DFT results

We ran ωB97M-V/SMD//B3LYP-D4 with 12 explicit outer waters on the formation of [Zn(C3H6NO3)(H2O)4]⁺ from [Zn(H2O)6]²⁺ and C3H6NO3⁻ with release of 2 H2O in aqueous solution (ligand, in any protonation state: L-serinate) (remark: this method missed its lab check; the method's mean absolute error on like measurements is 1.8 log units) and found that its log K for binding at 25 °C is 7.7 and its ΔG°_rxn(25 °C) is -43.8 kJ mol⁻¹.

We ran DLPNO-CCSD(T)/CBS//B3LYP-D4 plus ωB97M-V/SMD solvation with no outer waters on the aqueous equilibrium [Bi(H2O2)(OH)(H2O)4]²⁺ + HO2⁻ ⇌ [Bi(HO2)2(H2O)4]⁺ + H2O (ligand, in any protonation state: peroxide) (remark: the same calculation in ωB97M-V/SMD missed its lab check; the method's mean absolute error on like measurements is 9.5 log units) and found that its log K for binding at 25 °C is 20.0.

We ran ωB97M-V/SMD//B3LYP-D4 with 12 explicit outer waters plus a DLPNO-CCSD(T) correction found without them on the reaction [Cu(H2O)4]⁺ + H2NSO3⁻ ⇌ [Cu(H2NSO3)(H2O)3] + H2O in water (ligand, in any protonation state: sulfamate) (remark: the same calculation in ωB97M-V/SMD missed its lab check; the method's mean absolute error on like measurements is 2.3 log units) and found that its log K for binding at 25 °C is 4.5.

When the aqueous-phase ligand exchange equilibrium [Au(H2O)4]³⁺ + C3H4N2 ⇄ [Au(C3H4N2)(H2O)3]³⁺ + H2O (ligand, in any protonation state: pyrazole) is calculated with ωB97M-V/SMD//B3LYP-D4 with 12 explicit outer waters (remark: this method missed its lab check; the method's mean absolute error on like measurements is 1.8 log units), the log K for binding at 25 °C is 10.3 and the ΔG°_rxn(25 °C) is -58.9 kJ mol⁻¹.

When the aqueous equilibrium [Ce(H2O)9]⁴⁺ + H3SiO4⁻ ⇌ [Ce(H3SiO4)(H2O)7]³⁺ + 2 H2O (ligand, in any protonation state: silicate) is calculated with r2SCAN-D4/SMD//B3LYP-D4 with 12 explicit outer waters (remark: the same calculation in ωB97M-V/SMD missed its lab check; the method's mean absolute error on like measurements is 1.9 log units), the log K for binding at 25 °C is 7.5.

We ran LC-ωPBE-D3(BJ)/SMD//B3LYP-D4 with no outer waters on the aqueous-phase ligand exchange equilibrium [Ru(NH2OH)2(H2O)4]³⁺ + NH2OH ⇄ [Ru(NH2OH)3(H2O)3]³⁺ + H2O (ligand, in any protonation state: hydroxylamine) (remark: the same calculation in ωB97M-V/SMD missed its lab check; the method's mean absolute error on like measurements is 8.8 log units) and found that its log K for binding at 25 °C is 8.5.

When the aqueous complexation reaction [Pt(H2O)4]2+ + C3H4N2 = [Pt(C3H4N2)(H2O)3]2+ + H2O (ligand, in any protonation state: pyrazole) is calculated with r2SCAN-D4/SMD//B3LYP-D4 with 12 explicit outer waters (remark: the same calculation in ωB97M-V/SMD missed its lab check; the method's mean absolute error on like measurements is 1.9 log units), the log K for binding at 25 °C is 12.7.

When the ligand exchange [Ru(H2O)6]³⁺ + Br⁻ → [RuBr(H2O)5]²⁺ + H2O in water is calculated with LC-ωPBE-D3(BJ)/SMD//B3LYP-D4 with no outer waters (remark: the same calculation in ωB97M-V/SMD missed its lab check; the method's mean absolute error on like measurements is 8.8 log units), the log K for binding at 25 °C is 12.3.

When the complex formation step [AlF5(H2O)]²⁻ + F⁻ ⇄ [AlF6]³⁻ + H2O in aqueous medium is calculated with PBE0-D3(BJ)/SMD//B3LYP-D4 with 12 explicit outer waters (remark: the same calculation in ωB97M-V/SMD missed its lab check; the method's mean absolute error on like measurements is 2.2 log units), the log K for binding at 25 °C is -0.3.

When the aqueous equilibrium [SbCl3(H2O)] + Cl⁻ ⇌ [SbCl4(H2O)]⁻ is calculated with r2SCAN-D4/SMD//B3LYP-D4 with no outer waters (remark: the same calculation in ωB97M-V/SMD missed its lab check; the method's mean absolute error on like measurements is 8.8 log units), the log K for binding at 25 °C is 5.8.

We ran LC-ωPBE-D3(BJ)/SMD//B3LYP-D4 with no outer waters on the aqueous-phase ligand exchange equilibrium [Ga(H2O)6]³⁺ + CH4N2O ⇄ [Ga(CH4N2O)(H2O)5]³⁺ + H2O (ligand, in any protonation state: urea) (remark: the same calculation in ωB97M-V/SMD missed its lab check; the method's mean absolute error on like measurements is 8.8 log units) and found that its log K for binding at 25 °C is 3.0.

We ran LC-ωPBE-D3(BJ)/SMD//B3LYP-D4 with no outer waters on [Zn(C2H4NO2)(H2O)4]⁺(aq) + C2H4NO2⁻(aq) ⇌ [Zn(C2H4NO2)2(H2O)2](aq) + 2 H2O (ligand, in any protonation state: glycinate) (remark: the same calculation in ωB97M-V/SMD missed its lab check; the method's mean absolute error on like measurements is 8.8 log units) and found that its log K for binding at 25 °C is 12.4.

We ran DLPNO-CCSD(T)/CBS//B3LYP-D4 plus ωB97M-V/SMD solvation with no outer waters on the formation of [Cu(CN)2(H2O)2]⁻ from [Cu(CN)(H2O)3] and CN⁻ in aqueous solution with release of H2O (ligand, in any protonation state: cyanide) (remark: the same calculation in ωB97M-V/SMD missed its lab check; the method's mean absolute error on like measurements is 9.5 log units) and found that its log K for binding at 25 °C is 14.9.

When the aqueous-phase conversion of [Ru(H2O)6]³⁺ to [Ru(C3H5NO2S)(H2O)3]⁺ by uptake of C3H5NO2S²⁻ and loss of 3 H2O (ligand, in any protonation state: L-cysteinate) is calculated with ωB97M-V/SMD//B3LYP-D4 with 12 explicit outer waters (remark: this method missed its lab check; the method's mean absolute error on like measurements is 1.8 log units), the log K for binding at 25 °C is 29.3 and the ΔG°_rxn(25 °C) is -167.2 kJ mol⁻¹.

When the aqueous-phase conversion of [Ru(H2O)6]³⁺ to [Ru(C2O4)(H2O)4]⁺ by uptake of C2O4²⁻ and loss of 2 H2O (ligand, in any protonation state: oxalate) is calculated with ωB97M-V/SMD//B3LYP-D4 with no outer waters (remark: this method missed its lab check; the method's mean absolute error on like measurements is 8.1 log units), the log K for binding at 25 °C is 26.6 and the ΔG°_rxn(25 °C) is -151.6 kJ mol⁻¹.

When [Ce(H2O)8]³⁺(aq) + HO2⁻(aq) ⇌ [Ce(HO2)(H2O)6]²⁺(aq) + 2 H2O (ligand, in any protonation state: peroxide) is calculated with PBE0-D3(BJ)/SMD//B3LYP-D4 with 12 explicit outer waters (remark: the same calculation in ωB97M-V/SMD missed its lab check; the method's mean absolute error on like measurements is 2.2 log units), the log K for binding at 25 °C is 5.8.